First-principles data

## beta-Mg2P2O7 (C2/m), electrons
r2SCAN + SOC results
thermoelectric power (TEP) at 600 K with doping of 1e+18 per cubic centimetre: -487 μV K⁻¹
thermoelectric power (TEP) at 600 K with doping of 1e+19 per cubic centimetre: -292 μV K⁻¹
thermoelectric power (TEP) at 600 K with doping of 1e+20 per cubic centimetre: -119 μV K⁻¹

## AgTiO(AsO4) (C2/c), electrons
r2SCAN + SOC results
thermoelectric power (TEP) at 600 K with doping of 1e+18 per cubic centimetre: -693 μV K⁻¹
thermoelectric power (TEP) at 600 K with doping of 1e+19 per cubic centimetre: -496 μV K⁻¹
thermoelectric power (TEP) at 600 K with doping of 1e+20 per cubic centimetre: -303 μV K⁻¹
thermoelectric power (TEP) at 600 K with doping of 1e+21 per cubic centimetre: -136 μV K⁻¹